Computed values

[DFT-HSE06] BaCa2(AsO4)2 (R-3, #148): net moment = 0.00 μB per atom
[r²SCAN+rVV10] MgTeO4 (P21/c): net moment = 0.00 μB per atom
[DFT-r2SCAN] Ca2InTaO6 (calcium indium tantalum oxide) (P21/c, #14): net moment = 0.00 μB per atom
[DFT-r2SCAN] Ho-Pt compound HoPt4 (Imma, #74) (remark: 4f moments left out): net moment = 0.00 μB per atom
[r²SCAN+rVV10] MgHfN2 (magnesium hafnium nitride) (I41/amd, #141): net moment = 0.00 μB per atom
[HSE06+D3] iodosyl trifluoride (P212121, #19): net moment = 0.00 μB per atom
[r²SCANh] BaSrAuN (barium strontium gold nitride) (Cmcm, #63): net moment = 0.00 μB per atom
[DFT-r2SCAN] Fe2C (Pnnm) (remark: the magnetic order is undecided): net moment = 1.28 μB per atom [experiment: Fe2C (ε): saturation moment per atom = 1.15 μB]